Calculated properties

Crystal & Space group & Case & Functional & Remark & Interstitial Br–vacancy binding energy without zero-point correction (positive = attractive) [eV] & E_bind(Br_i–vacancy) incl. ZPE (attraction positive) [eV] \\
\hline
trigonal Ta2N & P-31m, #162 & Br bound to the N vacancy, the lowest of the inequivalent N sites, Br next to 6 Ta and 3 N & DFT-r2SCAN & not checked against measurements; the lowest interstitial has a host atom off its site, which may take a high barrier to reach; in the undisturbed crystal it would dissolve less, bind to vacancies more strongly and perhaps move faster; the small cell strains the interstitial, raising its energy & 2.31 & 2.30 \\